According to PBEsol at r2SCAN's lattice, C on O's site next to C on O's site in alpha-Al2O3 in R-3c (charge -1, C1 symmetry) has a C–C bond length at the defect of 1.587 Å.
At the RPBE at r2SCAN's lattice level, P on Si's site next to interstitial C in 4H-SiC in P63mc (4H polytype, charge 0, Cs symmetry) shows a C–C bond length at the defect of 1.407 Å and a minimum P-C bond distance at the defect site of 1.676 Å.
According to PBEsol at r2SCAN's lattice, As on C's site next to interstitial C in C in Fd-3m (charge 0, Cs symmetry) (remark: the defect's name may not fit its relaxed structure; the defect has a further local mode, which wasn't calculated) has a shortest C–C bond length at the defect of 1.332 Å.
At the r2SCAN+rVV10 level, a C atom (in C5H4; bonded to 2 C, and to 3 Ru of the surface) of the adsorbed product of the step C5H5* → C5H4* + H* (earlier: Cp is adsorbed alone) on pristine ruthenium (0001) substrate (surface coverage 0.99 nm⁻²) (remark: the product may have lower forms) shows a r(C-C) of 1.48 Å, a length of the shortest bond from carbon to surface ruthenium of 2.11 Å, a longest adsorbate–surface C–Ru bond of 2.37 Å and a vertical position with respect to the top non-H surface atom prior to adsorption of 1.7 Å.
According to r²SCAN, the carbon–carbon complex (C_O–C_O) in beta-Ga2O3 in #12 (charge -2, at a 3-fold site of O, Ci but nearly C2h symmetry) has a C–C bond length at the defect of 1.578 Å and a net integrated spin magnetization of 0 μ_B.
According to r2SCAN+rVV10, a C atom (in C14H17Ru; bonded to C and Ru, and to 3 Ir of the surface) of reacted Ru(EtCp)2 (split into C14H17Ru (on Ir) and H (on Ir)) on pristine iridium (111) substrate (surface coverage 0.98 nm⁻²) (remark: other products may be lower) has a r(C-C) of 1.44 Å, an internuclear distance of the carbon-ruthenium bond of 2.00 Å, a length of the shortest bond from carbon to surface iridium of 2.02 Å, a longest adsorbate–surface C–Ir bond of 2.34 Å and a vertical position with respect to the top non-H surface atom prior to adsorption of 1.6 Å.
At the r2SCAN+rVV10 level, a C atom (bonded to 4 C) of gaseous neopentane (gas phase, single molecule) shows a r(C-C) of 1.53 Å.
At the PBEsol at r2SCAN's lattice level, the carbon–carbon complex (C_Si–C_N) in beta-Si3N4 (charge state -1, Cs symmetry) (remark: further local modes may be missing) shows a C–C bond length at the defect of 1.378 Å.
At the r2SCAN+rVV10 level, a C atom (in C10H10Ru; bonded to 2 C and Ru, and to Si of the surface) of reacted RuCp2 (rearranged) on clean NiSi(010) surface (indexed in Pnma with b as the shortest axis) (surface coverage 0.89 nm⁻²) (remark: the thin slab distorts; the surface is metastable, as it has a lower form; other products may be lower) shows a r(C-C) of 1.44 Å, an internuclear distance of the carbon-ruthenium bond of 2.21 Å, a r(C_ads–Si_surf) of 1.89 Å and a vertical position with respect to the top non-H surface atom prior to adsorption of 1.8 Å.
According to r2SCAN+rVV10, a C atom (bonded to 2 C and N) of intact adsorbed aniline on ZrO2(-111) (monoclinic, clean surface) (surface coverage 0.75 nm⁻²) has a r(C-C) of 1.40 Å, an internuclear distance of the carbon-nitrogen bond of 1.43 Å and a vertical position with respect to the top non-H surface atom prior to adsorption of 1.6 Å.
At the r2SCAN+rVV10 level, a C atom (bonded to 2 C and S) of intact adsorbed PhSH on bare TiN(100) surface (surface coverage 0.86 nm⁻²) shows a r(C-C) of 1.40 Å, an internuclear distance of the carbon-sulfur bond of 1.77 Å and a vertical position with respect to the top non-H surface atom prior to adsorption of 2.8 Å.
At the HSE06 at r2SCAN's lattice level, the carbon–carbon complex (C_O–C_O) in bixbyite In2O3 (q = +2, point group C2) shows a C–C bond length at the defect of 1.250 Å.